Computed values

compound  space group  case  method  remark  pair interaction energy (negative = attractive) [eV]
Ti4Ta4C7N  Fdd2, orthorhombic  far configuration  DFT (PBEsol)  doubtful  0.107
Ta2W4PS9Se2  P1, triclinic  far configuration  DFT (r2SCAN)  doubtful: it includes the strain energy of another functional's geometry  -0.017
Co8Al7W  I4/mmm  close pair  EAM (force field)  -  -0.329
Ag9PdCu6  R3m, rhombohedral  middle pair  DFT (PBEsol)  -  0.009